Simulation summary

triclinic C6H9CdCl2N3S [P-1] was studied in r2SCAN+rVV10, where its effective mass of electrons equals 7.80 m0.

Cs2Pa(BO3)2 [R-3m] was studied in DFT-r2SCAN, where its effective mass of electrons equals 2.30 m0.

C4H4O4N2 [P21/c] was studied in r2SCAN+rVV10, where its effective mass of electrons equals 2.80 m0.

monoclinic barium palladium sulfide Ba6PdS5 [C2/m] was studied in r2SCAN+rVV10, where its effective mass of electrons equals 1.50 m0.

tetragonal Ag5PO4Te [P4/nmm] was studied in DFT-r2SCAN, where its effective mass of electrons equals 0.31 m0.

Within r2SCAN+rVV10, monoclinic VC10O6N3H8 [C2] is found to have an effective mass of electrons of 6.40 m0.

Within r2SCAN+U+rVV10, monoclinic sodium iron chloride NaFeCl5 [C2/c] is found to have an effective mass of electrons of 9.00 m0.

RbAg2TeBr8 [P-1] was studied in r2SCAN+rVV10, where its effective mass of electrons equals 3.40 m0.

orthorhombic AuLaSrTe2S [Cmcm] was studied in r2SCAN+rVV10, where its effective mass of electrons equals 0.43 m0.

rhombohedral scandium chromium oxide Sc6CrO12 [R-3] was studied in DFT-r2SCAN, where its effective mass of electrons equals 5.70 m0.

Within r2SCAN+U, monoclinic actinium manganese tin oxide Ac2MnSnO6 [C2/m] is found to have an effective mass of electrons of 0.39 m0.

Within r2SCAN+U+rVV10, trigonal cesium potassium cobalt bromide Cs3KCo2Br8 [P-3m1] is found to have an effective mass of electrons of 24.00 m0.

Within DFT-r2SCAN, Ba2PaOsO8 [P-1] is found to have an effective mass of electrons of 7.10 m0.

Within r2SCAN+rVV10, triclinic Er(IO3)3·2H2O [P-1] is found to have an effective mass of electrons of 3.00 m0.

monoclinic SnCs4SiSe6 [Cm] was studied in r2SCAN+rVV10, where its effective mass of electrons equals 1.70 m0.

rhombohedral potassium neodymium terbium selenide K4Nd3TbSe8 [R-3m] was studied in r2SCAN+rVV10, where its effective mass of electrons equals 0.61 m0.

Within DFT-r2SCAN, AgAsOSe [P21] is found to have an effective mass of electrons of 0.76 m0.

Within DFT-r2SCAN, tetragonal strontium copper cadmium fluoride SrCu2CdF8 [I-4] is found to have an effective mass of electrons of 15.00 m0.

cubic potassium calcium plutonium oxide K4CaPu3O12 [Im-3m] was studied in DFT-r2SCAN, where its effective mass of electrons equals 3.20 m0.

monoclinic SrAgC2O6 [C2/c] was studied in DFT-r2SCAN, where its effective mass of electrons equals 3.80 m0.

orthorhombic RbNaN2H4 [Pnma] was studied in r2SCAN+rVV10, where its effective mass of electrons equals 0.45 m0.

rhombohedral TmHIBr [R3m] was studied in r2SCAN+rVV10, where its effective mass of electrons equals 0.86 m0.

Within DFT-r2SCAN, monoclinic LiGeTaO5 [C2/c] is found to have an effective mass of electrons of 1.30 m0.

Within r2SCAN+U+rVV10, In2GaCrBr6 [R-3] is found to have an effective mass of electrons of 1.80 m0.

CsLi2Br3 [Immm] was studied in r2SCAN+rVV10, where its effective mass of electrons equals 0.38 m0.

trigonal HgGeSe [P3m1] was studied in r2SCAN+rVV10, where its effective mass of electrons equals 0.23 m0.

Within r2SCAN+rVV10, FrEuCl3 [I4/mcm] is found to have an effective mass of electrons of 0.37 m0.

monoclinic P2S5 [C2/c] was studied in r2SCAN+rVV10, where its effective mass of electrons equals 2.00 m0.

monoclinic cesium cerium uranium sulfide Cs2Ce2US6 [C2/m] was studied in r2SCAN+rVV10, where its effective mass of electrons equals 19.00 m0.

Within DFT-r2SCAN, Li3CuV4O12 [C2] is found to have an effective mass of electrons of 3.50 m0.

Within r2SCAN+rVV10, monoclinic potassium samarium plutonium telluride K2SmPuTe4 [P2/m] is found to have an effective mass of electrons of 11.00 m0.

Within DFT-r2SCAN, rhombohedral barium gold scandium oxide Ba2AuScO6 [R-3m] is found to have an effective mass of electrons of 31.00 m0.